r2SCAN meta-GGA gives iron replacing rhodium (site 4 of 5) in Ru₇Rh₅ (space group P3m1, No. 156) (6.67% Fe substitution) a lattice constant a of 2.704 Å, a unit-cell parameter c of 25.69 Å, an average nearest-neighbor distance at the 12-coordinate dopant site of 2.680 Å and a per-atom volume change ΔV/V0 of -0.226 %. r2SCAN meta-GGA predicts that IrAsTe (space group P2₁/c, No. 14) has a lattice constant a of 6.434 Å, a unit-cell edge length b of 6.204 Å and a unit-cell parameter c of 6.415 Å. r2SCAN meta-GGA gives arsenic replacing tellurium in stannite Cu₂ZnSiTe₄ (site fraction 1/16) a lattice constant a of 5.932 Å, a unit-cell parameter c of 11.89 Å, an average nearest-neighbor distance at the 4-coordinate dopant site of 2.374 Å and a per-atom volume change ΔV/V0 of -1.791 %. r2SCAN meta-GGA predicts that In₄SnSe₈ (space group R3m, No. 160) has a lattice constant a of 7.963 Å and a unit-cell parameter c of 19.47 Å. r2SCAN meta-GGA gives TiCoPdGa (space group I4̄m2, No. 119) a lattice constant a of 3.892 Å and a unit-cell parameter c of 7.089 Å. r2SCAN meta-GGA predicts that Hf₂NbC₃ (space group I4/mmm, No. 139) has a lattice constant a of 3.241 Å and a unit-cell parameter c of 13.71 Å. HSE06 hybrid DFT gives sulfur replacing selenium in Rb₂ZnGeSe₄ (space group I4̄2m, No. 121) (site fraction 1/16) a lattice constant a of 8.341 Å, a unit-cell parameter c of 6.642 Å, an average nearest-neighbor distance at the 2-coordinate dopant site of 2.329 Å and a per-atom volume change ΔV/V0 of -0.630 %. r2SCAN meta-GGA predicts that ruthenium replacing iron in Hf₂FeIr (space group P4/mmm, No. 123) (site fraction 1/8) has a lattice constant a of 4.532 Å, a unit-cell parameter c of 3.263 Å, an average nearest-neighbor distance at the 8-coordinate dopant site of 2.816 Å and a per-atom volume change ΔV/V0 of 0.368 %. DFT (PBEsol) gives manganese replacing iron in FeZn₆ (space group Fm3̄m, No. 225) (site fraction 1/4) a lattice constant a of 7.339 Å, an average nearest-neighbor distance at the 12-coordinate dopant site of 2.599 Å and a per-atom volume change ΔV/V0 of 0.260 %. r2SCAN+D3(BJ) predicts that ordered Mg₁.₅Zn₀.₅SnO₃ (space group Pm, No. 6) has a lattice constant a of 3.809 Å, a unit-cell edge length b of 4.106 Å and a unit-cell parameter c of 9.662 Å. r2SCAN+D3(BJ) predicts that chlorine replacing sulfur (next to 1 Mo and 2 Ti) in TiMo₃S₂Se₆ (space group Cm, No. 8) (site fraction 1/4) has a lattice constant a of 26.17 Å, a unit-cell edge length b of 3.295 Å, a unit-cell parameter c of 5.752 Å, an average nearest-neighbor distance at the 3-coordinate dopant site of 2.476 Å and a per-atom volume change ΔV/V0 of 0.372 %. HSE06 hybrid DFT predicts that boron replacing aluminum in β-aluminum titanate (space group Cmcm, No. 63) (site fraction 1/12) has a lattice constant a of 3.478 Å, a unit-cell edge length b of 9.363 Å, a unit-cell parameter c of 9.952 Å and a per-atom volume change ΔV/V0 of 0.264 %. r2SCAN meta-GGA gives AuTlS₂ (space group P4/mbm, No. 127) a lattice constant a of 7.587 Å and a unit-cell parameter c of 3.502 Å. r2SCAN meta-GGA gives AgZn₂BO₄ (space group I4̄2m, No. 121) a lattice constant a of 4.761 Å, a unit-cell parameter c of 7.361 Å, a crystal density of 6.238 g cm⁻³, a ⟨dNN⟩ of 1.722 Å and a minimum distance between any two atoms of 1.488 Å. r2SCAN meta-GGA gives cadmium replacing indium in ordered In₀.₅Ga₀.₅P₀.₂₅As₀.₇₅ (space group Cmm2, No. 35) (site fraction 1/8) a lattice constant a of 8.182 Å, a unit-cell edge length b of 8.223 Å, a unit-cell parameter c of 5.891 Å, an average nearest-neighbor distance at the 4-coordinate dopant site of 2.588 Å and a per-atom volume change ΔV/V0 of -0.250 %. r2SCAN meta-GGA predicts that Y substituting for Ba in NaBa3RuO6 (space group R-3c) (1 in 12) (remark: not the ground state) has a lattice constant a of 10.08 Å, a unit-cell parameter c of 11.80 Å, an average nearest-neighbor distance at the 8-coordinate dopant site of 2.564 Å and a per-atom volume change ΔV/V0 of -2.158 %. HSE06 hybrid DFT gives P substituting for O (site 1 of 3) in a sheet of SnI2O6F2 (1 in 18) a lattice constant a of 5.580 Å, a unit-cell edge length b of 6.265 Å, a thickness excluding van der Waals radii of 3.373 Å, an average nearest-neighbor distance at the 2-coordinate dopant site of 2.514 Å and a relative change in area per atom of 1.898 %. r2SCAN+D3(BJ) predicts that boron replacing selenium (site 1 of 2) in ε-gallium selenide (site fraction 1/16) has a lattice constant a of 3.769 Å, a unit-cell parameter c of 15.60 Å, an average nearest-neighbor distance at the 3-coordinate dopant site of 2.035 Å and a per-atom volume change ΔV/V0 of -2.252 %. r2SCAN meta-GGA predicts that Sr2Mg5In3 (space group P-4m2) has a lattice constant a of 4.687 Å and a unit-cell parameter c of 13.08 Å. r2SCAN meta-GGA predicts that lanthanum replacing scandium in Sc₂TiSnN (space group P4/mmm, No. 123) (site fraction 1/12) has a lattice constant a of 4.570 Å, a unit-cell parameter c of 4.116 Å, an average nearest-neighbor distance at the 2-coordinate dopant site of 2.479 Å and a per-atom volume change ΔV/V0 of 3.365 %. r2SCAN meta-GGA gives ordered Hf₀.₅Zr₀.₅NbSn (space group I4mm, No. 107) a lattice constant a of 4.048 Å and a unit-cell parameter c of 15.43 Å. HSE06 hybrid DFT gives lead replacing zinc in hexagonal zinc selenide (site fraction 1/18) a lattice constant a of 4.065 Å, a unit-cell parameter c of 6.690 Å, an average nearest-neighbor distance at the 4-coordinate dopant site of 2.869 Å and a per-atom volume change ΔV/V0 of 3.217 %. r2SCAN meta-GGA gives Pd₇Al₃ (space group P1̄, No. 2) a lattice constant a of 4.059 Å, a unit-cell edge length b of 5.416 Å and a unit-cell parameter c of 7.082 Å. r2SCAN meta-GGA gives Ge substituting for Al in Nb4AlC2 (space group Cmcm) (1 in 4) a lattice constant a of 3.294 Å, a unit-cell edge length b of 10.57 Å, a unit-cell parameter c of 11.26 Å, an average nearest-neighbor distance at the 6-coordinate dopant site of 2.639 Å and a per-atom volume change ΔV/V0 of -0.293 %.